First-principles data

Q: What does HSE06+D3 give for AlPSiS (space group P3m1)?
A: The calculated energy gap is 1.9 eV.

Q: What does PET-OMat-S+D3(BJ) (machine-learned potential) give for Zn8AgSe9 (space group Cm) (middle pair)?
A: The energy of the pair relative to the two isolated defects is 0.551 eV.